DFT results

When the (110) face of TaRuAu [I4mm, tetragonal] (7.0 Å film) is calculated with r2SCAN, the average nearest-neighbor distance is 2.602 Å, the distance between the top and bottom atomic planes of the slab is 5.073 Å and the shortest interatomic distance is 2.473 Å.